Calculated properties

| crystal | symmetry | case | functional | surface energy per unit area [J m⁻²] |
|---|---|---|---|---|
| C40 NbSi2 | P6222 | (10-12) surface | r²SCAN | 2.25 |
| Ge₁₅MnRu₁₅Zn (112̄0) | R3, No. 146 | - | r²SCAN | 1.76 |